{"formula": "Cr3GeN", "sg": "P-421m", "xc": "r2SCAN", "largest atomic moment [μB]": 2.51, "magnetisation [T]": 0.00, "size of the spin polarisation at Fermi level [%]": 0.00}
{"formula": "KTa2Te4", "sg": "C2/m", "case": "(100) surface", "xc": "r2SCAN", "surface energy [J/m²]": 0.22}
{"formula": "Ti5GeSi2", "sg": "Cmcm", "xc": "r2SCAN", "shear modulus [GPa]": 98, "Young's modulus [GPa]": 241}
{"formula": "Zr5Sn3S", "sg": "P63/mcm", "case": "(10-12) facet", "xc": "r2SCAN", "surface energy [J/m²]": 1.54}
{"formula": "TaS3", "sg": "C2/m", "xc": "r2SCAN+rVV10", "exfoliation energy [meV/Å²]": 20.31}
{"formula": "LiCaN", "sg": "P42/mmc", "xc": "HSE06", "net moment [μB per atom]": 0.00}
{"formula": "GdTaO4", "sg": "P2/c", "xc": "r2SCAN+rVV10", "bulk modulus [GPa]": 165}
{"formula": "perovskite PrScO3", "case": "(010) facet, against: GaN", "xc": "r2SCAN", "remark": "4f levels left out", "semilocal ionisation energy [eV]": 4.71, "semilocal electron affinity [eV]": -0.19}
{"formula": "Cu2MgSiSe3S", "sg": "Cm", "xc": "r2SCAN+rVV10", "volume [Å³ per atom]": 20.8}
{"formula": "Ba7MgW8O32", "sg": "P1", "case": "(1-11) facet", "xc": "r2SCAN", "surface energy [J/m²]": 0.50}
{"formula": "Cd7Pb2", "sg": "R-3m", "case": "(0001) facet", "xc": "r2SCAN", "work function [eV]": 4.13}
{"formula": "Ta6W", "sg": "R-3", "xc": "r2SCAN+rVV10", "net moment [μB per atom]": 0.00}
{"formula": "layered perovskite Sr2MoO4", "sg": "I4/mmm", "xc": "r2SCAN+rVV10", "volume [Å³ per atom]": 14.0}
{"formula": "ordered Sr2Sn2.5Ge0.5O8", "sg": "Cm", "xc": "r2SCAN", "electronic permittivity by r2SCAN": 3.41}
{"formula": "Sr5Cu2O8", "sg": "I4/mmm", "case": "(211) facet", "xc": "r2SCAN", "adsorption energy of whole H2 in r2SCAN [eV]": -0.13}
{"formula": "NaBi4Te7", "sg": "P-3m1", "xc": "r2SCAN+rVV10", "energy of formation [eV per atom]": -0.34}
{"formula": "Zn15BeO16", "sg": "Cm", "xc": "r2SCANh", "energy of formation [eV per atom]": -1.74}
{"formula": "AgCd2AlO4", "sg": "Pmn21", "xc": "r2SCAN", "shear modulus [GPa]": 21, "Young's modulus [GPa]": 60}
{"formula": "Sc4CNS2", "sg": "P2/m", "xc": "r2SCAN+rVV10", "bulk modulus [GPa]": 143}
{"formula": "CsCd(NO3)Br2", "sg": "P63/mmc", "xc": "r2SCAN+rVV10", "electrons' distance to the next band at their edge [eV]": 0.09, "holes' least distance to the next band, among the states near their edge [eV]": 0.00, "hole mass in the lightest direction [mₑ]": 3.58, "hole mass in the heaviest direction [mₑ]": 5.33, "distance from the holes' edge to the other spin's [eV]": 0.00, "holes' distance to the next band at their edge [eV]": 0.17}
{"formula": "ordered Sc0.25Al0.75N", "sg": "Pm", "xc": "r2SCAN+rVV10", "density [g/cm³]": 3.35, "energy above competing phases [meV/atom]": 148, "cohesive energy [eV/atom]": 6.00}
{"formula": "PrCo2As2", "sg": "I4/mmm", "xc": "r2SCAN", "volume [Å³ per atom]": 16.8}
{"formula": "Mg2BiN", "sg": "R-3m", "xc": "r2SCAN", "density [g/cm³]": 6.41, "energy above competing phases [meV/atom]": 29, "cohesive energy [eV/atom]": 3.24, "states at Fermi level [per eV per atom]": 0.10}
{"formula": "LiCr2P5O16", "sg": "Pc", "xc": "r2SCAN+U", "energy of formation [eV per atom]": -2.47}